With DFT-PBEsol, we obtain for rhombohedral Ag4LiI5 in #166 (at the lattice parameters of Na4LiI5) a min. optical phonon freq. at Γ (imag. as negative) of -69.04 cm-1.
With DFT-PBEsol, we obtain for L21 MnNi2Al a min. optical phonon freq. at Γ (imag. as negative) of 171.8 cm-1.
With PET-OMat-S (machine-learned potential), we obtain for monoclinic Bi2Te3 in #11 a min. optical phonon freq. at Γ (imag. as negative) of 29.53 cm-1.
Calculations on β-PbO2 in #136 (+1.5% strain along [100], no Poisson relaxation) with SOGGA yield a min. optical phonon freq. at Γ (imag. as negative) of 26.51 cm-1.
With DFT-r2SCAN, we obtain for trigonal Sn2GeC9 in #156 a min. optical phonon freq. at Γ (imag. as negative) of -76.74 cm-1.
Calculations on trigonal Rb3BrI2 in #164 with BLYP yield a min. optical phonon freq. at Γ (imag. as negative) of 36.12 cm-1.
Calculations on Mg2SeTe in P4/mmm (+3.38% shear strain between [100] and [001]) with DFT-r2SCAN yield a min. optical phonon freq. at Γ (imag. as negative) of 27.30 cm-1.
With PET-OMat-S (machine-learned potential), we obtain for orthorhombic Au2GeSSe2 in #36 (remark: doubtful: it relaxed to a cell whose proportions differ from the given one's by over 8%) a min. optical phonon freq. at Γ (imag. as negative) of 25.65 cm-1.
Calculations on monoclinic CdHgTeSe in #8 with DFT-r2SCAN yield a min. optical phonon freq. at Γ (imag. as negative) of 18.64 cm-1.
With SevenNet-0 (machine-learned potential), we obtain for orthorhombic YGa in #63 a min. optical phonon freq. at Γ (imag. as negative) of 80.13 cm-1.
With DFT-PBEsol, we obtain for cubic Ni3AgN in #221 (-1.5% isotropic strain within the (001) plane) a min. optical phonon freq. at Γ (imag. as negative) of 145.9 cm-1.
With DFT-r2SCAN, we obtain for SnGe4 in R3m (+1.6% uniaxial strain along [0001]) a min. optical phonon freq. at Γ (imag. as negative) of 40.15 cm-1.